Calculated properties

At the r²SCAN+rVV10 level, the reaction Hf(C2H5)3* + F* + Zn(C2H5)2(g) → Hf(C2H5)4* + ZnF(C2H5)(g) at a top Hf atom (originally bonded to 6 F) on amorphous HfF4 (1.39 nm² cell) (remark: not checked against measurements; one site of one small amorphous model) shows a reaction energy of ligand uptake of 2.62 eV. According to LC-ωPBE-D3(BJ)/SMD//B3LYP-D4 with no outer waters, the aqueous conversion of [Hf(C7H5O2)(OH)3(H2O)2] (distorted pentagonal bipyramidal, singlet, ligand bound by 2 carboxyl O) to [Hf(C7H5O2)(OH)3(H2O)3] (capped octahedral, singlet, ligand bound by 1 carboxyl O) (balanced by liquid water; ligand, in any protonation state: benzoate) (remark: not checked against measurements) has a standard Gibbs free energy change at 25 °C of 21.1 kJ mol⁻¹. According to PBEsol, Mg at the grain boundary of a Σ3 (112)[1$\bar{1}$0] symmetric tilt bicrystal of fcc Rh (1.41 solute atoms per nm²) (remark: the same calculation in r2SCAN missed its lab check) has a min. E$_{seg}$, E(most stable segregation site) − E(most stable site in bulk Rh) of -0.23 eV. At the HSE06//r²SCAN+rVV10 level, the reaction 1/2 H2(g) → H(surface) on GaN(10$\bar{1}$0) slab, initially bare, with H surface coverage of 8.1 atoms per square nanometre (0.99 nm² cell) (remark: not checked against measurements) shows a mean energy change of the reaction on going from zero to this coverage of -0.98 eV and an average reaction energy from 6.1 per nm² to this coverage of -1.01 eV. At the DD-r²SCAN + one-dimensional multiphonon theory with HSE06 coupling level, Rh on In's site in zinc-blende InP in F-43m (net spin 1 μB at charge +1 and 2 μB at charge 0) (remark: the spin is unsure; from an extrapolated curve; such values missed their lab check badly, and real capture can be far faster) shows a σ$_p$(T = 300 K) for direct multiphonon capture of a hole at a defect of charge 0 of 2.2e-17 cm². At the harmonic transition-state theory on optB88-vdW//rev-vdW-DF2 level, the reaction AlH3(N(CH3)3)* → AlH2(N(CH3)3)* + H* on Al-terminated γ-TiAl(110) precovered with 8.8 CH3 per nm² (1.37 nm² cell) (remark: the same calculation in rev-vdW-DF2 missed its lab check on clean surfaces' barriers; the surface itself rearranges; the layer rearranges into a lower form than its reference; it may split as it lands; counts from the reactant's rearranged layer; the search may have missed a lower arrangement of the layer; may include a further rebuilding of the surface; the layer is metastable; may be too fast, as any rise to the separated fragments isn't counted) shows a log10(k$_f$/s⁻¹) at 200 °C of 4.9, a log10(k$_f$/s⁻¹) at 300 °C of 6.3 and a log10(k$_f$/s⁻¹) at 400 °C of 7.4. At the r²SCAN+rVV10 level, the band of the bend of CH bonded to two C and Ru (mixed with the bend of CH bonded to two C and two Mo; the 6th highest in wavenumber of 6 such; 4 modes per cell) at the reacting site after the step RuCp2 → Ru(C5H5)* + C5H5* on adsorbate-free Mo(110) (1.1 nm² cell) (remark: such values missed their lab check in r2SCAN+rVV10; the product may have lower forms) shows a harmonic frequency ω of the band's lowest-frequency mode of 779 cm^-1 and an ω$_{harm}$ (highest mode of the band) of 802 cm^-1. At the PBEsol on HSE06 geometries level, Ru on the Sn site in cassiterite (tin dioxide) (charge +1, spin 3/2, about D2h symmetry, nucleus: Sn with 6 O at 2.04 to 2.12 Å, 3.2 Å from the atom with the most spin, mean of 2 alike) (remark: the isotropic part lacks core polarization) shows an isotropic ¹¹⁹Sn hyperfine coupling constant A$_{iso}$ of -195 MHz and an axial component b of the tin-119 hyperfine tensor (A∥ = A$_{iso}$ + 2b) of -6.69 MHz. According to PBEsol on HSE06 geometries, Lu on Hf's site next to a vacancy of O in monoclinic HfO2 in P21/c (charge 0, spin 1/2, on the O site with 3 Hf at a mean 2.08 Å, about C1 symmetry, nucleus: Lu with 6 O at 2.13 to 2.27 Å, part of the defect, 4.05 Å from the atom with the most spin) (remark: the isotropic part lacks core polarization) has a ¹⁷⁵Lu isotropic hyperfine coupling constant A$_{iso}$ of 327 MHz and an anisotropic ¹⁷⁵Lu hyperfine constant b (A∥ = a + 2b) of 23.6 MHz. At the r²SCAN+rVV10 level, a gain peak (mostly the symmetric C-H stretch of CH3 bonded to N; the lower in wavenumber of 2 such) in the infrared difference spectrum (after less before, reacting groups only, field normal to the surface, 20 cm-1 line width) of the step Ge-H* + Hf(NMe2)4 → Ge-Hf(NMe2)3* + HNMe2 on (2×1)-reconstructed Ge(100) surface with each dimer atom capped by a single H (1.3 nm² cell) (remark: the product may have lower forms) shows a harmonic frequency ω of 2915 cm^-1. At the transition-state theory on r²SCAN+rVV10 with PBEsol's prefactor level, a single Al adatom at a B-type step on Al(111) with Co in every other edge site (remark: this method missed its lab check on barriers; the adatom is metastable, as it's lower once it enters or rearranges the surface; the slab's magnetism may be an artefact; the clean slab's structure differs between functionals; the added element's arrangement is assumed; the prefactor is assumed, and may be tenfold off; only a scale, as the barrier is under 3 kT) shows a rate constant k(400 °C) per path for terrace hops of 3.3e+11 s⁻¹. According to ωB97M-V//ωB97X-D3(BJ), the gas-phase dissociation PH(NEt2)2⁺ → P(NEt2)2⁺ + H (remark: not checked against measurements) has a dissociation energy at 0 K of 1.32 eV.